Computed values

Task: estimate the r²SCAN result for a 2D sheet of Mo2S3Se (in-plane strain: -1.2%, biaxial).
Answer: energy relative to the unstrained cell 4.953 meV/atom and mean in-plane stress, positive in tension -2.117 N/m

Q: What does r2SCAN+D3(BJ) give for SnZrSe4 [C2/m] (+1% [001] uniaxial strain)?
A: The energy relative to the unstrained cell is 0.625 meV/atom and the uniaxial stress, positive in tension is 0.785 GPa.

Task: estimate the PET-OMat-S (machine-learned potential) result for SnZrBa2O6 [Fm-3m] (under biaxial strain of +1% in the (001) plane).
Answer: energy relative to the unstrained cell 2.585 meV/atom and mean in-plane stress, positive in tension 2.735 GPa

Task: estimate the PBE+D3(BJ) result for ZrTiS4 [P3m1] (+0.75% [11-20] uniaxial strain).
Answer: energy relative to the unstrained cell 0.409 meV/atom and uniaxial stress, positive in tension 0.968 GPa

Q: What does MACE-MPA-0 (machine-learned potential) give for ZnMgO2 [P3m1] (under biaxial strain of +1% in the (0001) plane)?
A: The energy relative to the unstrained cell is 1.595 meV/atom and the mean in-plane stress, positive in tension is 2.010 GPa.

Q: What does GGA-PBE give for AlGa2InP4 [Pm] ((010) plane strained biaxially by +1.5%, remaining dimensions unchanged)?
A: The energy relative to the unstrained cell is 5.164 meV/atom and the mean in-plane stress, positive in tension is 2.513 GPa.

Q: What does PET-MAD-S 1.6 (machine-learned potential) give for Cu3TaAs2I2 [Cmm2] (+1.5% biaxial strain in the (010) plane)?
A: The energy relative to the unstrained cell is 2.194 meV/atom and the mean in-plane stress, positive in tension is 0.890 GPa.

Task: estimate the PET-OMat-S (machine-learned potential) result for TaHfC2 [P-4m2] (under biaxial strain of -1% in the (100) plane).
Answer: energy relative to the unstrained cell 2.509 meV/atom and mean in-plane stress, positive in tension -2.673 GPa

Task: estimate the r2SCAN+D4 result for GaIn2As3 [P3m1] (under biaxial strain of +4.5% in the (0001) plane).
Answer: energy relative to the unstrained cell 39.30 meV/atom and mean in-plane stress, positive in tension 4.990 GPa

Q: What does PBE+D3 give for SiSe2 [Ibam] (+1.5% biaxial strain in the (100) plane)?
A: The energy relative to the unstrained cell is 1.654 meV/atom and the mean in-plane stress, positive in tension is 0.768 GPa.

Q: What does GGA-PBEsol give for bromargyrite (silver bromide) (under biaxial strain of -0.5% in the (111) plane)?
A: The energy relative to the unstrained cell is 0.127 meV/atom and the mean in-plane stress, positive in tension is -0.177 GPa.

Q: What does PET-OMat-S (machine-learned potential) give for TaNbVN3 [P-6] (+3% biaxial strain in the (11-20) plane, other dimensions held)?
A: The energy relative to the unstrained cell is 36.36 meV/atom and the mean in-plane stress, positive in tension is 16.48 GPa.

Task: estimate the PET-OMat-S (machine-learned potential) result for Pd4MnMgLi2 [R-3m] (under biaxial strain of -1.2% in the (0001) plane).
Answer: energy relative to the unstrained cell 2.452 meV/atom and mean in-plane stress, positive in tension -2.277 GPa

Task: estimate the PET-MAD-S 1.6 (machine-learned potential) result for a 2D sheet of gallium selenide (GaSe) (in-plane strain: +1.6%, biaxial).
Answer: energy relative to the unstrained cell 4.588 meV/atom and mean in-plane stress, positive in tension 1.438 N/m

Q: What does PET-MAD-S 1.6 (machine-learned potential) give for Mo3W2Nb [Cmm2] (under biaxial strain of +1.5% in the (010) plane)?
A: The energy relative to the unstrained cell is 7.690 meV/atom and the mean in-plane stress, positive in tension is 4.956 GPa.

Q: What does SevenNet-l3i5+D3(BJ) (machine-learned potential) give for ScInAl2N4 [Pm] (+1.5% biaxial strain in the (100) plane)?
A: The energy relative to the unstrained cell is 4.685 meV/atom and the mean in-plane stress, positive in tension is 3.929 GPa.

Q: What does PET-OMat-S (machine-learned potential) give for SnMn3 [P6_3/mmc] (under biaxial strain of -0.8% in the (0001) plane)?
A: The energy relative to the unstrained cell is 1.129 meV/atom and the mean in-plane stress, positive in tension is -1.430 GPa.

Task: estimate the GFN1-xTB (tight binding) result for AlB3P4 [P-43m] (+4.5% strain along the [111] axis, no transverse cell relaxation).
Answer: energy relative to the unstrained cell 20.08 meV/atom and uniaxial stress, positive in tension 9.451 GPa

Q: What does GGA-PBE give for PbGaTi6 [P-6m2] (+1% [11-20] uniaxial strain)?
A: The energy relative to the unstrained cell is 0.258 meV/atom and the uniaxial stress, positive in tension is 0.499 GPa.

Q: What does GFN1-xTB (tight binding) give for In4PAs3 [P-43m] (+1.6% uniaxial strain along [111])?
A: The energy relative to the unstrained cell is 1.216 meV/atom and the uniaxial stress, positive in tension is 0.930 GPa.

Q: What does SevenNet-l3i5+D3(BJ) (machine-learned potential) give for HgS [P63mc] (-1% biaxial strain in the (10-10) plane)?
A: The energy relative to the unstrained cell is 0.923 meV/atom and the mean in-plane stress, positive in tension is -0.566 GPa.

Q: What does LDA give for SnSi3Ge4 [Cm] (under biaxial strain of +0.8% in the (001) plane)?
A: The energy relative to the unstrained cell is 1.582 meV/atom and the mean in-plane stress, positive in tension is 1.413 GPa.

Q: What does MACE-MPA-0 (machine-learned potential) give for Sn2LaNaO6 [I-42m] (under biaxial strain of -1% in the (110) plane)?
A: The energy relative to the unstrained cell is 2.461 meV/atom and the mean in-plane stress, positive in tension is -3.023 GPa.

Q: What does rigid-ion Morse (force field) give for TiZrSrBaO6 [Pmm2] (-0.75% [001] uniaxial strain) (remark: doubtful)?
A: The energy relative to the unstrained cell is 0.654 meV/atom and the uniaxial stress, positive in tension is -2.109 GPa.

Q: What does GGA-PBE give for In2Al2AsPSb2 [Pmm2] (-3% uniaxial strain along [100])?
A: The energy relative to the unstrained cell is 5.987 meV/atom and the uniaxial stress, positive in tension is -2.076 GPa.

Q: What does MACE-MPA-0 (machine-learned potential) give for CoRhRu2 [P2/m] (sheared by +2.25% between the [100] and [010] axes)?
A: The energy relative to the unstrained cell is 3.480 meV/atom and the shear stress is 3.683 GPa.

Task: estimate the MACE-MPA-0 (machine-learned potential) result for AgCo3 [Imm2] (sheared by +1.5% between the [001] and [010] axes).
Answer: energy relative to the unstrained cell 0.101 meV/atom and shear stress 0.184 GPa

Task: estimate the PET-MAD-S 1.6 (machine-learned potential) result for Zr2Hf3N5 [R-3m] (under biaxial strain of +2% in the (0001) plane).
Answer: energy relative to the unstrained cell 10.48 meV/atom and mean in-plane stress, positive in tension 7.083 GPa

Task: estimate the MACE-MPA-0 (machine-learned potential) result for Zr2SrBaO6 [Cmcm] (under biaxial strain of -0.8% in the (001) plane).
Answer: energy relative to the unstrained cell 1.652 meV/atom and mean in-plane stress, positive in tension -2.220 GPa

Task: estimate the LDA result for a sheet of InTe (+1% biaxial strain in its plane).
Answer: energy relative to the unstrained cell 1.514 meV/atom and mean in-plane stress, positive in tension 0.607 N/m

Task: estimate the GGA-PBEsol result for AlB2N3 [Cm] (+2% [001] uniaxial strain).
Answer: energy relative to the unstrained cell 1.367 meV/atom and uniaxial stress, positive in tension 2.898 GPa

Task: estimate the GFN1-xTB (tight binding) result for SnSiGe2 [Cm] (under biaxial strain of -1% in the (001) plane).
Answer: energy relative to the unstrained cell 1.765 meV/atom and mean in-plane stress, positive in tension -1.121 GPa